r2SCAN+rVV10 run on amorphous SiO2 with 4.1 OH per nm², reaction Ru(acac)2(CO)2 → Ru(acac)2(CO)* + CO (Ru(acac)2(CO)2 = bis(acetylacetonato)dicarbonylruthenium) at a full inhibitor layer of (dimethylamino)trimethylsilane (bound by SiMe3(NMe2) + H* → SiC3H9* + C2H7N; 2.8 per nm²), less one molecule per cell,, 1.45 nm² cell (remark: not checked against measurements; an unconfirmed saddle; one patch of a glass that a learned potential made; the slab has a lower form) finished: apparent activation energy relative to the separated reactants = 1.36 eV, shift of the transition-state energy by the inhibitor, inhibited less uninhibited surface, each at its best site = 0.55 eV